DFT results

According to r²SCAN, the (10-11) surface plane of MoTc2C2 in P6_3/mmc has a specific surface energy of 3.22 J/m².

At the r²SCAN level, BeSiO3 in R-3c shows a G of 206 GPa and an E of 502 GPa.

At the r²SCAN level, Cs2VSe3 in Cmcm shows a theoretical density of 4.43 g/cm3, a ΔE vs. competing phases of 27 meV/atom and an atomization energy per atom of 3.54 eV/atom.

At the r2SCAN+rVV10 level, the (1 1 0) surface plane of LaY2C4 in C2/m shows a specific surface energy of 1.21 J/m².

At the r2SCAN, without spin-orbit coupling, over all directions level, Se2S in P21/c shows an effective mass of electrons of 0.85 m_e.

At the HSE level, PtVO4 in Cmmm (temperature: 300) (remark: without scattering by spins) shows a lattice contribution to the thermal conductivity at room temperature, maximum over all directions (Boltzmann transport, HSE06) of 83.10 W/(m K), a directionally averaged lattice thermal conductivity κL of the isotopically pure crystal at room temperature from the HSE06 phonon BTE of 51.25 W/(m K), a κL along a at room temperature (HSE06, BTE) of 32.89 W/(m K), a κ_lat along the b axis at room temperature from the phonon Boltzmann equation in HSE06 of 36.75 W/(m K) and a HSE06 κph(300 K) along the crystallographic c axis from the Peierls–Boltzmann equation of 83.10 W/(m K).

According to r2SCAN+U, Cs6Ni5O9(O2) in P-1 has a theoretical density of 4.31 g/cm3 and a ΔE vs. competing phases of 43 meV/atom.

At the a fit to the RPA's screening (on r2SCAN's bands) level, K6MgCl8 in P6_3/mmc shows a screening parameter of 1.25 Å⁻¹.

According to isotropic Eliashberg theory in r2SCAN, TcRh in Pmma (spin-orbit: if heavy) has a Tc from the isotropic Eliashberg equations using r2SCAN with any SOC correction applied of 0.1 K.

According to r²SCAN, Hf3CoRh2Bi3 in I-4m2 has a K0 of 137 GPa.

According to r²SCAN, Be2Mn2Al3Rh5Se16 in P2 has a volume of 20.0 A^3/atom.

According to HSE, Bi4Se3S3 in Pmc21 has a theoretical Eg of 1.68 eV.

In experiments on As2Te3 (C2/m), the thermal conductivity is 2.5 W/(m K) (298 K). At the r2SCAN+rVV10 level, As2Te3 in P2_1/c (temperature: 300) shows a lattice thermal conductivity κL in the c direction at room temperature from the phonon BTE with the r2SCAN functional of 1.20 W/(m K).

According to r2SCAN+D4, Ga4O3(AsO4)2 in P1 has a net magnetic moment μ of 0.00 μ_B/atom.

According to GGA-PBEsol, BaN4 in I4/mmm has a volume of 17.6 A^3/atom.

According to r²SCAN, Re4Os2Ir in P2_1/m has a K0 of 407 GPa.

According to r2SCAN+rVV10, ZnAlAsSe in Pmm2 has a theoretical Eg of 1.54 eV.

At the a model fitted to full electron-phonon transport (PBEsol, on bands fitted to HSE06's) level, TmMgAgAs2 in P3m1 (carriers: holes) shows a p-type PF_max of 14 μW/(cm K²).

According to r2SCAN+rVV10, K2SnCl2F2 in Pnma has a heat of formation of -2.35 eV/atom.

At the r²SCAN level, polar orthorhombic ZrO2 shows a net magnetic moment μ of 0.00 μ_B/atom.

According to HSE06, on the structure from r2SCAN+U, of the electrons alone, at long wavelengths, TiV2O6 in P4_2/mnm has a refractive index of 2.672 and a n_max − n_min of 0.009.

At the r2SCAN+rVV10 level, Cs2Cd5SnSe8 in P-42m shows a theoretical density of 5.32 g/cm3, a ΔE vs. competing phases of 152 meV/atom and an atomization energy per atom of 2.81 eV/atom.

According to r2SCAN+U, GdTiMoO6 in P2_12_12_1 has a volume of 11.8 A^3/atom.

According to r2SCAN+DMFT at 600 K, ZnRu2O4 in Fd-3m (double counting: following, bands: r2scan, kelvin: 600) has a sensitivity of the electrical resistivity to a factor-of-ten decrease in the assumed scattering rate of 29 %, a thermoelectric power factor S²σ of the paramagnetic phase at 600 K from DMFT of 14.2 μW/(cm K²) and an electronic thermal conductivity κe in the paramagnetic state at 600 K from DMFT of 1.7 W/(m K).